{"compound": "Ca2LaLuCu2Se6", "space_group": "Pm, No. 6", "method": "DFT-PBEsol", "volume [Å^3/atom]": 23.8}
{"compound": "InGa3N3As", "space_group": "R3m, No. 160", "method": "PET-OMAD-S (machine-learned potential)", "volume [Å^3/atom]": 14.6}
{"compound": "LaSn", "space_group": "Pm-3m", "method": "MACE-MPA-0 (machine-learned potential)", "volume [Å^3/atom]": 31.6}
{"compound": "TiW2CrN4", "space_group": "P3m1", "system": "P3m1 order with 4% unlike pairs", "method": "PET-OMat-S (machine-learned potential)", "volume [Å^3/atom]": 9.8}
{"compound": "In6AsSb5", "space_group": "Pmm2, No. 25", "method": "DFT (LDA)", "volume [Å^3/atom]": 32.9}
{"compound": "AlSCl", "space_group": "R3m, No. 160", "method": "r²SCAN+D3(BJ)", "volume [Å^3/atom]": 22.9}
{"compound": "MnCr5", "space_group": "Cmmm, No. 65", "method": "PET-OMat-S (machine-learned potential)", "volume [Å^3/atom]": 11.5}
{"compound": "Ge3Si2C", "space_group": "P3m1, No. 156", "system": "under 8 GPa pressure", "method": "MACE-MPA-0 (machine-learned potential)", "volume [Å^3/atom]": 17.0}